Simulation summary

| Compound | Symmetry | Theory | Remark | Result |
|---|---|---|---|---|
| BaCeCo2O6 | P4/mmm | DFT-PBEsol | doubtful | total magnetic moment per atom 0.3 μ_B/atom |
| W5RuNi2 | P-4m2 | DFT (r2SCAN) | - | ρ_calc 16.53 g/cc; mean nearest-neighbour (NN) spacing 2.486 Å; cell parameter a 4.859 Å; c lattice constant 4.840 Å; Ru-site bond length averaged over the 14 nearest neighbours 2.815 Å |